DFT results

reaction Ru(acac)2(CO)2* → Ru(acac)2(CO)* + CO* on Ru(0001) precovered with 5.0 H per nm², 1.59 nm² cell, acac: acetylacetonate; harmonic transition-state theory on r²SCAN+rVV10//rev-vdW-DF2 (remark: the same calculation in rev-vdW-DF2 missed its lab check on clean surfaces' barriers; the search may have missed a lower arrangement of the layer; may be too fast, as any rise to the separated fragments isn't counted); log10 of the forward rate constant in s⁻¹ (200 °C) 10.7; log10 of the forward rate constant in s⁻¹ (300 °C) 11.0; log10 of the forward rate constant in s⁻¹ (400 °C) 11.3
Ti at the Σ13 (510)[001] symmetric tilt grain boundary in fcc Cu, substituting for Cu 1.9 Å from the boundary plane, one solute atom per 0.98 nm²; r2SCAN meta-GGA (remark: this method missed its lab check); segregation energy from a substitutional site in bulk Cu (negative if bound) -0.18 eV
ZnO, Al substituting for Zn (AlZn), lowest-energy structure taken separately for each charge; DD-r²SCAN (remark: not checked against measurements); lowest principal value of the elastic dipole (positive if it expands the crystal) (charge +1, Fermi level at the valence band top) -2.6 eV; middle principal value of the elastic dipole (positive if it expands the crystal) (charge +1, Fermi level at the valence band top) -1.7 eV; highest principal value of the elastic dipole (positive if it expands the crystal) (charge +1, Fermi level at the valence band top) -1.7 eV
aqueous In-P scission with OH⁻ as the etching species (In(OH)₂(H₂O)-PH₂ cluster for InP), 1 M etchant, +3 explicit H2O, hydrolytic cleavage; PBE0-D3(BJ)/SMD//B3LYP-D4 (remark: this method missed its lab check; the metal has fewer neighbors than in many solids, so may react far more easily than its film; the metal may hold too few waters; ωB97M-V's barriers on metals are below measured ones); Gibbs energy barrier at 25 °C (largest rise from the reactants or any minimum reached first) 117.4 kJ/mol; log10 of the Eyring rate per bond in s⁻¹ (25 °C, 1 mol/L of etchant) -7.8
chlorine-terminated Si(111) surface, reaction GeH4(g) + Cl* → GeH3* + HCl(g) (exchange with a surface group; the two bonds swap partners) at a surface Si atom, computational cell spanning 1.15 nm^2; HSE06-D3(BJ)//r²SCAN+rVV10 (remark: not checked against measurements); adsorption energy before reaction (negative if bound) -0.18 eV; reaction energy (from the separated reactants to the separated products) 0.38 eV; reaction energy (from the separated reactants to the adsorbed products, before desorption) 0.19 eV; desorption energy of the gaseous product 0.18 eV
RuF₃ surface species on a RuAl(100) slab with aluminum termination; rev-vdW-DF2 (remark: some starts fell apart, so it may be short-lived); shortest bond from adsorbate Ru to surface Al 2.53 Å; shortest bond from adsorbate Ru to surface Ru 3.09 Å; shortest bond from adsorbate F to surface Al 1.77 Å; longest Ru-F bond length within the adsorbate 2.13 Å
BaTiO₃ in its perovskite form, epitaxial (001) film fully strained on SrVO₃, P4mm phase; DFT-LDA (remark: not checked against measurements); theoretical band gap 1.90 eV
vapor-phase conversion of IrCl₃ and Si₂H₆ into IrHCl₂ and SiH₃SiH₂Cl by exchange of ligands; CCSD(T)//ωB97X-D3(BJ) (remark: not checked against measurements; strong spin-orbit coupling is left out; its basis overbinds saddles with such heavy atoms, so the barrier is probably too low); activation enthalpy at 298 K (from separated reactants, triplet path) -98.7 kJ/mol
regular Si-N bond near the interface of nitrided SiO2 on 4H-SiC(11-20), 0.8 Å into the 4H-SiC from interface 1, total charge 0, reaction: Si-N + H2 → Si-H + H-N; r²SCAN + transition-state theory with a kT/h prefactor (remark: one path at one site in one model; not checked against measurements); log10 of the zero-point-corrected forward rate per second (at 125 °C) -14.1; log10 of the zero-point-corrected forward rate per second (at 400 °C) -2.8; log10 of the zero-point-corrected reverse rate per second (at 125 °C) 3.0; log10 of the zero-point-corrected reverse rate per second (at 400 °C) 7.3
interstitial Mg atom in sp²-bonded a-BN, averaged over cells with only the lowest-energy site of each counted; r²SCAN+rVV10 on r²SCAN geometries (remark: not checked against measurements; the glass is a bond-switching model; a charge between them is left out, as it didn't stay on the guest); transition level above valence band (+2/0) 0.49 eV
the reaction H2* → 2 H* on Mo/Si-terminated tetragonal MoSi2(110); RPBE//rev-vdW-DF2; activation barrier from the adsorbed reactant 0.31 eV; energy of the transition state relative to the gas-phase reactant -0.07 eV
the 180° domain wall on (010) in polar orthorhombic (Pca21) HfO2, with the tetragonal pattern kept and the polar layers shifted by half a cell; r²SCAN+rVV10 (remark: not checked against measurements); theoretical band gap (of a single domain, on the supercell's k-mesh) 4.98 eV; theoretical band gap (with the walls, on the supercell's k-mesh) 4.93 eV; valence band edge relative to a single domain's 0.06 eV; conduction band edge relative to a single domain's 0.01 eV